Task: estimate the r²SCAN+D3(BJ) result for InGa4AlN6 (P3, trigonal) (uniaxial [0001] strain of -1%).
Answer: strain-induced change in total energy 1.207 meV atom⁻¹ and applied uniaxial stress (σ > 0 for tension) -3.186 GPa

Q: What does PET-OMat-S (machine-learned potential) give for HgZn3SSe3 (Cm, monoclinic) ((001) biaxial strain, ε_∥ = +2.4%, ε_⊥ = 0)?
A: The strain-induced change in total energy is 10.22 meV atom⁻¹ and the average in-plane stress (tensile positive) is 2.662 GPa.

Q: What does rev-vdW-DF2 give for LiCdI3 (C2/m, monoclinic) (uniaxial [100] strain of +1.6%)?
A: The strain-induced change in total energy is 0.499 meV atom⁻¹ and the applied uniaxial stress (σ > 0 for tension) is 0.272 GPa.

Q: What does PET-OMAD-S+D3(BJ) (machine-learned potential) give for Sb2Se2Te (R3m, rhombohedral) (shear strain of +2.4% between the [11-20] and [0001] directions)?
A: The strain-induced change in total energy is 1.692 meV atom⁻¹ and the shear component of the stress tensor is 0.862 GPa.

Task: estimate the PET-OMat-S (machine-learned potential) result for Fe8Ag (I4/mmm, tetragonal) ((001) plane strained biaxially by -3.6%).
Answer: strain-induced change in total energy 13.99 meV atom⁻¹ and average in-plane stress (tensile positive) -5.276 GPa

Q: What does GFN1-xTB (tight binding) give for titania-B (uniaxial [100] strain of +1%)?
A: The strain-induced change in total energy is 0.559 meV atom⁻¹ and the applied uniaxial stress (σ > 0 for tension) is 1.673 GPa.

Task: estimate the r²SCAN result for Pd3Au3In2 (Pmmm) (-0.5% uniaxial strain along [001]).
Answer: strain-induced change in total energy 0.129 meV atom⁻¹ and applied uniaxial stress (σ > 0 for tension) -0.331 GPa

Q: What does PET-OMat-S (machine-learned potential) give for B2PAs (P3m1, trigonal) ((0001) plane strained biaxially by +2.4%)?
A: The strain-induced change in total energy is 17.05 meV atom⁻¹ and the average in-plane stress (tensile positive) is 8.513 GPa.

Task: estimate the TM result for BC8 silicon (uniaxial [110] strain of +3%).
Answer: strain-induced change in total energy 7.855 meV atom⁻¹ and applied uniaxial stress (σ > 0 for tension) 4.682 GPa

Task: estimate the SevenNet-0+D3(BJ) (machine-learned potential) result for Bi8Te3 (R-3m, rhombohedral) (uniaxial [0001] strain of -1%).
Answer: strain-induced change in total energy 0.154 meV atom⁻¹ and applied uniaxial stress (σ > 0 for tension) -0.160 GPa

Q: What does r²SCAN+D3(BJ) give for AgGaP2Se6 (P-31c, trigonal) ((0001) biaxial strain, ε_∥ = +1%, ε_⊥ = 0)?
A: The strain-induced change in total energy is 1.827 meV atom⁻¹ and the average in-plane stress (tensile positive) is 1.322 GPa.

Q: What does PET-OMAD-S (machine-learned potential) give for ilmenite-type magnesium metagermanate (uniaxial [0001] strain of -1%)?
A: The strain-induced change in total energy is 0.729 meV atom⁻¹ and the applied uniaxial stress (σ > 0 for tension) is -2.402 GPa.

Q: What does MEAM (force field) give for WNi8 (I4/mmm, tetragonal) (uniaxial [100] strain of +1.2%)?
A: The strain-induced change in total energy is 1.225 meV atom⁻¹ and the applied uniaxial stress (σ > 0 for tension) is 2.817 GPa.

Task: estimate the PET-MAD-S 1.6 (machine-learned potential) result for Sr2Zn3Ga4Si (P-4m2, tetragonal) ((001) plane strained biaxially by -1.6%).
Answer: strain-induced change in total energy 2.767 meV atom⁻¹ and average in-plane stress (tensile positive) -1.440 GPa

Q: What does r²SCAN+rVV10 give for graphite (carbon) (P6_3/mmc, hexagonal) (uniaxial [1-100] strain of +0.75%)?
A: The strain-induced change in total energy is 1.562 meV atom⁻¹ and the applied uniaxial stress (σ > 0 for tension) is 7.968 GPa.

Task: estimate the PET-OMat-S (machine-learned potential) result for Ta3N5 (Cmcm) (-1.5% uniaxial strain along [001]).
Answer: strain-induced change in total energy 2.948 meV atom⁻¹ and applied uniaxial stress (σ > 0 for tension) -4.843 GPa

Task: estimate the HSE06 result for D019 WCo3 ((10-10) plane strained biaxially by +1.6%) (remark: doubtful).
Answer: strain-induced change in total energy 3.288 meV atom⁻¹ and average in-plane stress (tensile positive) -0.131 GPa

Q: What does PET-OMat-S (machine-learned potential) give for E-phase TiNiSi (shear strain of +3.6% between the [010] and [001] directions)?
A: The strain-induced change in total energy is 5.844 meV atom⁻¹ and the shear component of the stress tensor is 3.986 GPa.

Q: What does PET-OMat-S (machine-learned potential) give for HfZr6In (Amm2) (+0.8% uniaxial strain along [001])?
A: The strain-induced change in total energy is 0.438 meV atom⁻¹ and the applied uniaxial stress (σ > 0 for tension) is 0.761 GPa.

Task: estimate the SevenNet-l3i5 (machine-learned potential) result for rhombohedral BiFeO3 (R3c) (+2% biaxial strain in the (11-20) plane, other dimensions held).
Answer: strain-induced change in total energy 6.386 meV atom⁻¹ and average in-plane stress (tensile positive) 3.763 GPa

Task: estimate the r²SCAN+rVV10 result for Cu2NiSn (P4/mmm, tetragonal) (uniaxial [110] strain of -3%) (remark: doubtful).
Answer: strain-induced change in total energy 7.823 meV atom⁻¹

Q: What does SevenNet-l3i5 (machine-learned potential) give for Ba3Zn2Sn4 (C2/m) (+2% biaxial strain in the (001) plane, other dimensions held)?
A: The strain-induced change in total energy is 5.987 meV atom⁻¹ and the average in-plane stress (tensile positive) is 1.379 GPa.

Q: What does PET-MAD-S 1.6 (machine-learned potential) give for Cd4GeSiO8 (P2/m) (+2.4% biaxial strain in the (010) plane, other dimensions held)?
A: The strain-induced change in total energy is 16.90 meV atom⁻¹ and the average in-plane stress (tensile positive) is 9.504 GPa.

Task: estimate the r²SCAN result for WTiSn2Se8 (C2/m, monoclinic) ((001) plane strained biaxially by +1%).
Answer: strain-induced change in total energy 0.970 meV atom⁻¹ and average in-plane stress (tensile positive) 0.606 GPa